Computed values

Pb2ZnSeTe2 in I4mm, using the Pb2CdSeTe2 cell parameters / DFT (r2SCAN) / mean distance to the nearest neighbour: 2.835 Å / mean distance from the Zn site to its 6 nearest neighbours: 2.994 Å
GeCO4 in C2, using the SiCO4 cell parameters / DFT (PBE) / mean distance to the nearest neighbour: 1.476 Å / mean distance from the Ge site to its 4 nearest neighbours: 1.767 Å
VSnS4, ultrathin sheet / DFT (PBEsol) / mean distance to the nearest neighbour: 2.402 Å / height between the outermost atoms: 2.872 Å / lattice constant a: 3.408 Å / lattice constant b: 6.213 Å / mean distance from the S site to its 3 nearest neighbours: 2.467 Å
HZO in I4_1/a, strained +1.5% in shear between [110] and [001] / DFT (PBE) / mean distance to the nearest neighbour: 2.065 Å / shortest distance from Hf to its first shell of neighbours: 2.089 Å / longest distance from Hf to its first shell of neighbours: 2.096 Å
Mg2SnSiO6 in R3, under uniaxial strain of +3% in the [0001] direction, other dimensions fixed / DFT (PBEsol) / mean distance to the nearest neighbour: 1.894 Å / shortest distance from Sn to its first shell of neighbours: 2.033 Å / longest distance from Sn to its first shell of neighbours: 2.119 Å
hcp lanthanum in P6_3/mmc, +1.2% axial strain in the [11-20] direction / DFT (PBEsol) (remark: doubtful: the k-mesh, or the interpolation on it, may be too coarse) / mean distance to the nearest neighbour: 3.638 Å / shortest distance from La to its first shell of neighbours: 3.638 Å / longest distance from La to its first shell of neighbours: 3.702 Å
RuPdSi2 in P2_1, using the RuNiSi2 cell parameters / DFT (PBEsol) / mean distance to the nearest neighbour: 2.399 Å / mean distance from the Pd site to its 13 nearest neighbours: 2.620 Å
lead monoxide, ultrathin sheet, uniaxial strain of +6% in the sheet plane, transverse to the shortest primitive vector, no Poisson relaxation / DFT (PBE) / mean distance to the nearest neighbour: 2.364 Å / height between the outermost atoms: 2.279 Å / shortest distance from O to its first shell of neighbours: 2.364 Å / longest distance from O to its first shell of neighbours: 2.407 Å
Ni2Cu2N in P4/mmm, under uniaxial strain of +1.6% in the [110] direction, other dimensions fixed / DFT (PBEsol) / mean distance to the nearest neighbour: 2.015 Å / shortest distance from Ni to its first shell of neighbours: 1.821 Å / longest distance from Ni to its first shell of neighbours: 2.709 Å
cadmium metagermanate in R-3, using the MnGeO3 cell parameters / DFT (r2SCAN) / mean distance to the nearest neighbour: 1.905 Å / mean distance from the Cd site to its 6 nearest neighbours: 2.256 Å
HfZrTi2Mo2N6 in Pm, +2% biaxial strain in (001), no Poisson relaxation / DFT (r2SCAN) / mean distance to the nearest neighbour: 2.130 Å / shortest distance from Zr to its first shell of neighbours: 2.187 Å / longest distance from Zr to its first shell of neighbours: 2.284 Å
Ti2VMoN4 in Cm, +3.6% biaxial strain in (010), no Poisson relaxation / DFT (PBE) / mean distance to the nearest neighbour: 2.052 Å / shortest distance from V to its first shell of neighbours: 2.024 Å / longest distance from V to its first shell of neighbours: 2.359 Å
W3Re in Immm, under uniaxial strain of +1.6% in the [010] direction, other dimensions fixed / DFT (r2SCAN) / mean distance to the nearest neighbour: 2.724 Å / shortest distance from W to its first shell of neighbours: 2.716 Å / longest distance from W to its first shell of neighbours: 2.760 Å
AlBN2 in P3m1, +3% biaxial strain in the (0001) plane, other dimensions held / DFT (r2SCAN) / mean distance to the nearest neighbour: 1.683 Å / shortest distance from N to its first shell of neighbours: 1.519 Å / longest distance from N to its first shell of neighbours: 1.899 Å
ZrCo6Ge6 in P6/mmm, +3% biaxial strain in (0001), no Poisson relaxation / DFT (PBE) / mean distance to the nearest neighbour: 2.477 Å / shortest distance from Co to its first shell of neighbours: 2.457 Å / longest distance from Co to its first shell of neighbours: 2.701 Å
In4Ga4As7Sb in Amm2, under uniaxial strain of -2.4% in the [100] direction, other dimensions fixed / DFT (PBEsol) / mean distance to the nearest neighbour: 2.506 Å / shortest distance from Ga to its first shell of neighbours: 2.459 Å / longest distance from Ga to its first shell of neighbours: 2.580 Å
RuAsI in P-6m2, using the MoAsI cell parameters / rev-vdW-DF2 / mean distance to the nearest neighbour: 2.629 Å / mean distance from the Ru site to its 6 nearest neighbours: 2.629 Å
B3N2As in P-6m2, using the B3N2P cell parameters / r2SCAN+rVV10 / mean distance to the nearest neighbour: 1.608 Å / mean distance from the As site to its 3 nearest neighbours: 1.608 Å
Ga5InN6 in P2/m, using the Sc5InN6 cell parameters / DFT (PBE) / mean distance to the nearest neighbour: 2.094 Å / mean distance from the Ga site to its 6 nearest neighbours: 2.271 Å
As2SiWO8 in Pm, using the Sb2SiWO8 cell parameters / rev-vdW-DF2 / mean distance to the nearest neighbour: 1.743 Å / mean distance from the As site to its 4 nearest neighbours: 1.977 Å
HfMoO5 in Pm, +3% biaxial strain in the (001) plane, other dimensions held / DFT (PBE) / mean distance to the nearest neighbour: 1.904 Å / shortest distance from Hf to its first shell of neighbours: 1.998 Å / longest distance from Hf to its first shell of neighbours: 2.414 Å
HfSnS4, ultrathin sheet / DFT (PBEsol) / mean distance to the nearest neighbour: 2.538 Å / height between the outermost atoms: 2.921 Å / lattice constant a: 3.613 Å / lattice constant b: 6.342 Å / mean distance from the Hf site to its 6 nearest neighbours: 2.546 Å
InGaPSb in P3m1, using the InGaAsSb cell parameters / DFT (PBEsol) / mean distance to the nearest neighbour: 2.600 Å / mean distance from the P site to its 4 nearest neighbours: 2.565 Å
titanium(II) sulfide in Pnma, using the TiSe cell parameters / DFT (PBEsol) / mean distance to the nearest neighbour: 2.459 Å / mean distance from the S site to its 6 nearest neighbours: 2.590 Å